Computed values

[r²SCAN+rVV10] Ba3Pd2Sb3 (Cmcm), 121Sb Mössbauer spectrum: mean isomer shift δ with respect to InSb = 0.87 mm/s